Computed values

We ran DFT (LDA) on RbNaZnS2 (space group C2/c) (+3.6% shear strain between [010] and [100]) and found that its energy relative to the unstrained cell is 1.443 meV/atom and its shear stress is 0.531 GPa.

We ran PET-OMAD-S (machine-learned potential) on CdAs₂ (cadmium diarsenide) (space group I4₁22) ([001] axis strained uniaxially by -1.6%) and found that its energy relative to the unstrained cell is 0.961 meV/atom and its uniaxial stress, positive in tension is -0.786 GPa.